Simulation summary

Q: What does HSE06 give for Zn$_2$AgMg [#123] (at the lattice parameters of MgPdZn$_2$) (remark: without LO-TO splitting)?
A: The highest zone-center phonon is 286 cm⁻¹.

Q: What does GGA-PBEsol give for MgZn2WO6 [R3] (remark: without LO-TO splitting)?
A: The highest zone-center phonon is 811 cm⁻¹.

Task: estimate the MACE-MPA-0 (machine-learned potential) result for AlGa$_5$As$_4$Sb$_2$ [#25] (at the lattice parameters of Ga$_5$AlP$_4$Sb$_2$) (remark: without LO-TO splitting).
Answer: highest zone-center phonon 369 cm⁻¹

Task: estimate the HSE06 result for Zr$_2$CaSO$_8$ [#65] (remark: doubtful: two programs disagree under PBEsol; without LO-TO splitting).
Answer: highest zone-center phonon 867 cm⁻¹

Task: estimate the r²SCAN result for PtSi2 [Fm-3m] (remark: without LO-TO splitting).
Answer: highest zone-center phonon 301 cm⁻¹

Task: estimate the HSE06 result for AgAuTi$_4$ [#65] (remark: without LO-TO splitting).
Answer: highest zone-center phonon 315 cm⁻¹

Q: What does GAM give for Ga5P2As2Sb [R3m] (at 6 GPa) (remark: without LO-TO splitting)?
A: The highest zone-center phonon is 385 cm⁻¹.

Q: What does GGA-PBEsol give for FeSi-type RuSi [P213] (remark: without LO-TO splitting)?
A: The highest zone-center phonon is 445 cm⁻¹.

Task: estimate the GGA-PBEsol result for MoNi2 [Cmcm] (on the lattice of MoRh2) (remark: without LO-TO splitting).
Answer: highest zone-center phonon 201 cm⁻¹

Q: What does r²SCAN give for Ga$_2$Fe$_2$YC [#123] (+3% (001) biaxial strain) (remark: without LO-TO splitting)?
A: The highest zone-center phonon is 419 cm⁻¹.

Q: What does PET-OMat-S (machine-learned potential) give for WTi$_6$O$_{12}$ [#148] (remark: without LO-TO splitting)?
A: The highest zone-center phonon is 656 cm⁻¹.

Q: What does GGA-PBEsol give for PbNi$_3$ [#221] (at the lattice parameters of Pt$_3$Pb) (remark: without LO-TO splitting)?
A: The highest zone-center phonon is 105 cm⁻¹.

Task: estimate the r²SCAN result for YSi$_2$TaO$_8$ [#119] (remark: without LO-TO splitting).
Answer: highest zone-center phonon 1070 cm⁻¹

Q: What does vdW-DF3-opt2 give for InSiS$_3$ [#162] (-0.5% (0001) biaxial strain) (remark: without LO-TO splitting)?
A: The highest zone-center phonon is 566 cm⁻¹.

Task: estimate the HSE06 result for CoHf$_2$ [#164] (at the lattice parameters of Hf$_2$Ru) (remark: without LO-TO splitting).
Answer: highest zone-center phonon 167 cm⁻¹

Q: What does GGA-PBEsol give for ordered Mg$_{0.25}$Cd$_{0.75}$S [#160] (remark: without LO-TO splitting)?
A: The highest zone-center phonon is 360 cm⁻¹.

Q: What does r²SCAN give for ZnCd$_2$BeTe$_4$ [#160] (remark: without LO-TO splitting)?
A: The highest zone-center phonon is 463 cm⁻¹.

Q: What does rVV10 give for Ta$_2$HfS$_4$Se$_2$ [#164] (remark: without LO-TO splitting)?
A: The highest zone-center phonon is 338 cm⁻¹.

Q: What does GGA-PBEsol give for Ir2Ag3 [R-3m] (remark: without LO-TO splitting)?
A: The highest zone-center phonon is 190 cm⁻¹.

Q: What does SOGGA give for Ag2ScSn [P4/mmm] (remark: without LO-TO splitting)?
A: The highest zone-center phonon is 233 cm⁻¹.

Task: estimate the GGA-PBEsol result for hexagonal tungsten carbide [#187] (uniaxial strain ε = +0.8% along [0001]) (remark: without LO-TO splitting).
Answer: highest zone-center phonon 614 cm⁻¹

Q: What does r²SCAN give for Mn$_2$CaP$_2$ [#164] (uniaxial strain ε = +1.5% along [0001]) (remark: without LO-TO splitting)?
A: The highest zone-center phonon is 350 cm⁻¹.

Q: What does HSE12s give for InCo$_2$Ta [#225] (at the lattice parameters of TaRu$_2$In) (remark: doubtful; without LO-TO splitting)?
A: The highest zone-center phonon is 205 cm⁻¹.

Task: estimate the PET-OMAD-S (machine-learned potential) result for AlZnMg$_4$ [#97] (remark: without LO-TO splitting).
Answer: highest zone-center phonon 315 cm⁻¹